Compound; Space group; Method; Result
GaPt6Nb; P4/mmm; r²SCAN; "ρ 18.04 g/cm^3; E_hull (compound itself excluded from the hull) 4 meV per atom; atomisation energy per atom 6.00 eV per atom; N(EF) 0.21 per eV per atom"
Al5Cu5Pr2; Pmmm; r²SCAN; "shear modulus 65 GPa; Young modulus 162 GPa"